monoclinic VOF₂ (Cc) | r2SCAN+U fit to orders, mean field | T_C^MFA (total-energy mapping) 198 K
La2NiMnO6 (P21/c), transition: Curie | r2SCAN+U fit to orders, mean field | T_C^MFA (total-energy mapping) 383 K